Calculated properties

We ran r²SCAN on a neutral N-on-Si antisite (N(Si)) in NSiTi₂ [P6₃/mmc] (calculated in a cell of 32 atoms) and found that its electronic density of states near the Fermi level (within about 0.4 eV) is 0.424 states/eV per atom.
We ran PBEsol+DMFT on FLaPRh [P4/nmm] and found that its maximum PM-phase persistent d-shell moment is 0.090 Bohr magnetons, its highest instantaneous on-site magnetic moment of the d electrons is 1.216 Bohr magnetons and its quasiparticle mass renormalisation is 1.103.
When the ordered In₀.₂Ga₀.₆Al₀.₂P (100) surface [Imm2] (film 5.9 angstroms in thickness) is calculated with HSE06 (remark: doubtful: it includes the strain energy of another functional's geometry), the surface energy γ is 0.89 J/m2.
We ran HISS on a neutral Cu-on-S antisite (Cu(S)) in Bi₂Cu₂LaO₄S₂ [I4/mmm] (calculated in a cell of 33 atoms) and found that its electronic density of states near the Fermi level (within about 0.4 eV) is 0.179 states/eV per atom.
When a neutral Se-on-Ta antisite (Se(Ta)) in Nb₂Se₈TaW [Pmm2] (relative to the pure elements, supercell of 48 atoms) is calculated with PET-OMAD-S (machine-learned potential) (remark: doubtful: it includes the strain energy of another functional's geometry), the formation energy is 3.48 eV.
We ran LDA on NbO₅V [P1̄] (remark: doubtful: it includes the strain energy of another functional's geometry) and found that its enthalpy of mixing ΔH_mix from the C2/m end members Nb₂O₅ and V₂O₅ is 17.35 meV/atom.
We ran PBEsol+D3 on GaP (gallium(III) phosphide) [R3̄m] (remark: doubtful: it includes the strain energy of another functional's geometry) and found that its formation energy from the elements is -0.29 eV per atom. In the lab, GaP (cubic, F-43m) shows a formation enthalpy of -102 kJ/mol, or -0.529 eV/atom.
We ran r²SCAN on a neutral Cd vacancy in Rb2Cd2OSe2 [C2/m] (28-atom cell) and found that its maximum host-atom displacement Δr_max is 0.270 Å.
When Mg substituting for In (site 3 of 4) in In2AlP3 [P3m1] (1 in 16) is calculated with r²SCAN, the lattice parameter a is 4.060 Å, the cell parameter along the c axis is 20.06 Å, the ⟨d⟩ from the doped site to its 4 NNs is 2.498 Å and the per-atom volume change ΔV/V0 is -0.284 %.
We ran PBEsol on the (100) surface of SrScSn [P4/nmm] (9.5 Å film) and found that its electronic density of states near the Fermi level (within about 0.2 eV) is 1.447 states/eV per atom.
When AgF₄Pd [C2/m] is calculated with HSE06, the electronic density of states near the Fermi level (within about 0.2 eV) is 0.171 states/eV per atom.
When the ordered Mn₂Ga₀.₅Al₂.₅ (010) surface [C2/m] (film 7.9 angstroms in thickness) is calculated with r2SCAN+rVV10, the net magnetization is 1.29 μB per atom.